DFT results

Compound  Symmetry  System  Functional  Remark  Result
HfNb<sub>3</sub>Si<sub>4</sub>  Pm  +1.2% uniaxial deformation along [100]  PET-OMat-S (machine-learned potential)  -  energy relative to the unstrained cell 1.974 meV/atom; uniaxial stress, positive in tension 3.211 GPa
AlAs<sub>6</sub>Ga<sub>4</sub>In  Cm  under biaxial strain of +1.2% in the (001) plane  MACE-MPA-0 (machine-learned potential)  -  energy relative to the unstrained cell 2.823 meV/atom; mean in-plane stress, positive in tension 1.506 GPa
HfO<sub>8</sub>Si<sub>2</sub>Sn  I-4m2  under biaxial strain of -1.5% in the (001) plane  LDA  -  energy relative to the unstrained cell 6.089 meV/atom; mean in-plane stress, positive in tension -6.416 GPa
B<sub>2</sub>NP  P3m1  under biaxial strain of -1% in the (11-20) plane  GGA-PBE  -  energy relative to the unstrained cell 3.387 meV/atom; mean in-plane stress, positive in tension -6.031 GPa
Li5TaO5  C2/m  +1.6% uniaxial strain along [100], other dimensions held  optB88-vdW  -  energy relative to the unstrained cell 1.272 meV/atom; uniaxial stress, positive in tension 2.499 GPa
Li2TaNbO6  R-3  +2.4% biaxial strain in the (0001) plane  GGA-PBE  -  energy relative to the unstrained cell 8.548 meV/atom; mean in-plane stress, positive in tension 5.389 GPa
Ag<sub>3</sub>Sb  P-6m2  under biaxial strain of +1% in the (0001) plane  PET-MAD-S 1.6 (machine-learned potential)  -  energy relative to the unstrained cell 1.259 meV/atom; mean in-plane stress, positive in tension 0.981 GPa
InAl3As4  P-43m  +1.5% uniaxial strain along [001]  GFN1-xTB (tight binding)  -  energy relative to the unstrained cell 0.563 meV/atom; uniaxial stress, positive in tension 0.546 GPa
MgO<sub>2</sub>Zn  P3m1  under biaxial strain of +1.5% in the (0001) plane  rSCAN  -  energy relative to the unstrained cell 3.022 meV/atom; mean in-plane stress, positive in tension 2.829 GPa
MoNbS<sub>8</sub>W<sub>2</sub>  Pmm2  under biaxial strain of -2% in the (010) plane  PBE+D3(BJ)  -  energy relative to the unstrained cell 12.71 meV/atom; mean in-plane stress, positive in tension -5.937 GPa
alpha-lithium aluminate  -  under biaxial strain of -1% in the (0001) plane  PET-OMat-S (machine-learned potential)  -  energy relative to the unstrained cell 2.473 meV/atom; mean in-plane stress, positive in tension -4.931 GPa
Al<sub>2</sub>GaN<sub>4</sub>Y  C2/m  uniaxial [100] strain of +1%, laterally clamped  PET-MAD-S 1.6 (machine-learned potential)  -  energy relative to the unstrained cell 1.425 meV/atom; uniaxial stress, positive in tension 4.477 GPa
Hf<sub>6</sub>S<sub>10</sub>SeTe  -  atomically thin sheet, +3% in-plane biaxial strain  GGA-PBE  doubtful  energy relative to the unstrained cell 17.84 meV/atom
GeSn  P6<sub>3</sub>mc  -0.8% uniaxial deformation along [11-20]  r²SCAN  -  energy relative to the unstrained cell 0.559 meV/atom; uniaxial stress, positive in tension -0.737 GPa
α-cesium tin iodide  -  -1.6% uniaxial deformation along [001]  PET-OMAD-S (machine-learned potential)  -  energy relative to the unstrained cell 1.600 meV/atom; uniaxial stress, positive in tension -0.734 GPa
B<sub>4</sub>CoCrNi<sub>2</sub>  Pm  under biaxial strain of +0.75% in the (001) plane  MACE-MPA-0 (machine-learned potential)  -  energy relative to the unstrained cell 1.042 meV/atom; mean in-plane stress, positive in tension 2.760 GPa